Calculated properties

Rb$_2$Se$_3$ (Cmc2$_1$) was studied in r2SCAN and r2SCAN+rVV10, where its largest linear electro-optic coefficient equals 38.7 pm/V, its maximum electro-optic figure of merit n³r equals 535 pm/V and its highest n³r normalized by the relative permittivity in the field direction equals 64.1 pm/V.